First-principles data

- TlSrMnCl6 [P-3]: r2SCAN+U+rVV10 electron DOS mass m<sub>de</sub> 2.1 m_0, effective density of states in the conduction band at 300 K 7.5e+19 cm^-3, gap to the next-higher conduction band in the same spin channel 3.49 eV, effective mass (holes) 4.6 m_0, hole density-of-states effective mass 9.8 m_0, VB effective density of states at 300 K 7.7e+20 cm^-3
- Pb<sub>2</sub>GeBr<sub>6</sub> [P-31m, No. 162]: r2SCAN+rVV10 electron DOS mass m<sub>de</sub> 0.48 m_0, effective density of states in the conduction band at 300 K 8.3e+18 cm^-3, energy distance from the lowest conduction band to the next 1.23 eV, effective mass (holes) 1.2 m_0, hole density-of-states effective mass 1.1 m_0, VB effective density of states at 300 K 3e+19 cm^-3
- C15H18N4 [P-1]: r2SCAN+rVV10 electron DOS mass m<sub>de</sub> 7.9 m_0, effective density of states in the conduction band at 300 K 5.5e+20 cm^-3, energy distance from the lowest conduction band to the next 0.08 eV, effective mass (holes) 6.1 m_0, hole density-of-states effective mass 4.7 m_0, VB effective density of states at 300 K 2.6e+20 cm^-3
- Cs<sub>2</sub>Tb<sub>2</sub>HfTe<sub>6</sub> [C2/m, No. 12]: r2SCAN+rVV10 electron DOS mass m<sub>de</sub> 0.89 m_0, effective density of states in the conduction band at 300 K 2.1e+19 cm^-3, energy distance from the lowest conduction band to the next 0.22 eV, effective mass (holes) 0.46 m_0, hole density-of-states effective mass 1.1 m_0, VB effective density of states at 300 K 3.1e+19 cm^-3
- La<sub>2</sub>AgS<sub>4</sub> [P2<sub>1</sub>/c, No. 14]: r2SCAN electron DOS mass m<sub>de</sub> 3.1 m_0, effective density of states in the conduction band at 300 K 1.4e+20 cm^-3, energy distance from the lowest conduction band to the next 0.00 eV, effective mass (holes) 2.2 m_0, hole density-of-states effective mass 5.0 m_0, VB effective density of states at 300 K 2.8e+20 cm^-3
- LiBiSnTe3 [P3m1]: r2SCAN+rVV10 electron DOS mass m<sub>de</sub> 0.25 m_0, effective density of states in the conduction band at 300 K 3.1e+18 cm^-3, energy distance from the lowest conduction band to the next 0.18 eV, effective mass (holes) 0.34 m_0, hole density-of-states effective mass 0.38 m_0, VB effective density of states at 300 K 6e+18 cm^-3
- Cd<sub>2</sub>PtBr<sub>8</sub> [C2/m, No. 12]: r2SCAN+rVV10 electron DOS mass m<sub>de</sub> 6.5 m_0, effective density of states in the conduction band at 300 K 4.2e+20 cm^-3, energy distance from the lowest conduction band to the next 0.11 eV, effective mass (holes) 2.9 m_0, hole density-of-states effective mass 7.2 m_0, VB effective density of states at 300 K 4.8e+20 cm^-3
- Na<sub>3</sub>O(NO<sub>2</sub>) [I4cm, No. 108]: r2SCAN electron DOS mass m<sub>de</sub> 24 m_0, effective density of states in the conduction band at 300 K 3e+21 cm^-3, energy distance from the lowest conduction band to the next 0.00 eV, effective mass (holes) 6.5 m_0, hole density-of-states effective mass 13 m_0, VB effective density of states at 300 K 1.2e+21 cm^-3
- Na6O(SO4)2 [Fm-3m]: r2SCAN electron DOS mass m<sub>de</sub> 0.51 m_0, effective density of states in the conduction band at 300 K 9e+18 cm^-3, energy distance from the lowest conduction band to the next 1.59 eV, energy separation between the two highest valence bands 0.00 eV
- CaCrH<sub>5</sub> [Pnma, No. 62]: r2SCAN electron DOS mass m<sub>de</sub> 6.7 m_0, effective density of states in the conduction band at 300 K 4.3e+20 cm^-3, gap to the next-higher conduction band in the same spin channel 0.00 eV, effective mass (holes) 1.6 m_0, hole density-of-states effective mass 1.7 m_0, VB effective density of states at 300 K 5.4e+19 cm^-3
- Rb<sub>2</sub>AgNbS<sub>4</sub> [Fddd, No. 70]: r2SCAN+rVV10 electron DOS mass m<sub>de</sub> 6.2 m_0, effective density of states in the conduction band at 300 K 3.8e+20 cm^-3, energy distance from the lowest conduction band to the next 0.00 eV, effective mass (holes) 1.8 m_0, hole density-of-states effective mass 3.3 m_0, VB effective density of states at 300 K 1.5e+20 cm^-3
- KCr(PO4)F [Pna21]: r2SCAN+U electron DOS mass m<sub>de</sub> 3.5 m_0, effective density of states in the conduction band at 300 K 1.6e+20 cm^-3, gap to the next-higher conduction band in the same spin channel 0.00 eV, spin splitting between the conduction band edges 1.05 eV, effective mass (holes) 11 m_0, hole density-of-states effective mass 8.3 m_0
- yttrium dichloride [R3m, No. 160]: r2SCAN+rVV10 electron DOS mass m<sub>de</sub> 3.8 m_0, effective density of states in the conduction band at 300 K 1.9e+20 cm^-3, gap to the next-higher conduction band in the same spin channel 2.34 eV, spin splitting between the conduction band edges 1.11 eV, effective mass (holes) 0.62 m_0, hole density-of-states effective mass 0.39 m_0
- Bi<sub>2</sub>InO<sub>4</sub>Cl [P4/mmm, No. 123]: r2SCAN electron DOS mass m<sub>de</sub> 0.29 m_0, effective density of states in the conduction band at 300 K 3.9e+18 cm^-3, energy distance from the lowest conduction band to the next 1.77 eV, effective mass (holes) 1.0 m_0, hole density-of-states effective mass 1.8 m_0, VB effective density of states at 300 K 6.2e+19 cm^-3
- CsKPtSe2 [Imm2]: r2SCAN+rVV10 electron DOS mass m<sub>de</sub> 2.6 m_0, effective density of states in the conduction band at 300 K 1e+20 cm^-3, energy distance from the lowest conduction band to the next 1.84 eV, effective mass (holes) 1.2 m_0, hole density-of-states effective mass 1.4 m_0, VB effective density of states at 300 K 4e+19 cm^-3
- Sr<sub>3</sub>In<sub>2</sub>Ge<sub>3</sub>O<sub>12</sub> [Ia-3d, No. 230]: r2SCAN electron DOS mass m<sub>de</sub> 0.34 m_0, effective density of states in the conduction band at 300 K 4.9e+18 cm^-3, energy distance from the lowest conduction band to the next 2.09 eV, effective mass (holes) 12 m_0, hole density-of-states effective mass 23 m_0, VB effective density of states at 300 K 2.7e+21 cm^-3
- SrSnO3 [Imma]: r2SCAN electron DOS mass m<sub>de</sub> 0.34 m_0, effective density of states in the conduction band at 300 K 4.9e+18 cm^-3, energy distance from the lowest conduction band to the next 3.79 eV, effective mass (holes) 1.8 m_0, hole density-of-states effective mass 4.8 m_0, VB effective density of states at 300 K 2.6e+20 cm^-3
- TlYZnSe3 [Cmcm]: r2SCAN+rVV10 electron DOS mass m<sub>de</sub> 2.0 m_0, effective density of states in the conduction band at 300 K 7.3e+19 cm^-3, energy distance from the lowest conduction band to the next 0.00 eV, effective mass (holes) 0.77 m_0, hole density-of-states effective mass 1.3 m_0, VB effective density of states at 300 K 3.5e+19 cm^-3
- C<sub>13</sub>H<sub>10</sub>Cl<sub>2</sub>N<sub>2</sub>O [C2/c, No. 15]: r2SCAN+rVV10 electron DOS mass m<sub>de</sub> 2.2 m_0, effective density of states in the conduction band at 300 K 8.1e+19 cm^-3, energy distance from the lowest conduction band to the next 0.17 eV, effective mass (holes) 8.5 m_0, hole density-of-states effective mass 11 m_0, VB effective density of states at 300 K 9e+20 cm^-3
- Al<sub>2</sub>BiSb [I-42d, No. 122]: r2SCAN+rVV10 electron DOS mass m<sub>de</sub> 0.075 m_0, effective density of states in the conduction band at 300 K 5.2e+17 cm^-3, energy distance from the lowest conduction band to the next 0.12 eV, effective mass (holes) 0.36 m_0, hole density-of-states effective mass 1.1 m_0, VB effective density of states at 300 K 2.8e+19 cm^-3
- BaPdO<sub>2</sub> [Cmcm, No. 63]: r2SCAN electron DOS mass m<sub>de</sub> 5.1 m_0, effective density of states in the conduction band at 300 K 2.9e+20 cm^-3, energy distance from the lowest conduction band to the next 0.20 eV, effective mass (holes) 1.1 m_0, hole density-of-states effective mass 4.4 m_0, VB effective density of states at 300 K 2.3e+20 cm^-3
- K3Tl3NiF8 [R-3m]: r2SCAN+U electron DOS mass m<sub>de</sub> 2.2 m_0, effective density of states in the conduction band at 300 K 8e+19 cm^-3, gap to the next-higher conduction band in the same spin channel 0.68 eV, spin splitting between the conduction band edges 0.09 eV, effective mass (holes) 5.1 m_0, hole density-of-states effective mass 5.7 m_0
- DyAsTe [Pnma]: r2SCAN electron DOS mass m<sub>de</sub> 0.32 m_0, effective density of states in the conduction band at 300 K 4.5e+18 cm^-3, energy distance from the lowest conduction band to the next 0.00 eV, effective mass (holes) 0.36 m_0, hole density-of-states effective mass 1.3 m_0, VB effective density of states at 300 K 3.6e+19 cm^-3
- C<sub>12</sub>H<sub>10</sub>O<sub>4</sub> [P-1, No. 2]: r2SCAN+rVV10 electron DOS mass m<sub>de</sub> 4.2 m_0, effective density of states in the conduction band at 300 K 2.1e+20 cm^-3, energy distance from the lowest conduction band to the next 0.48 eV, effective mass (holes) 4.5 m_0, hole density-of-states effective mass 7.6 m_0, VB effective density of states at 300 K 5.2e+20 cm^-3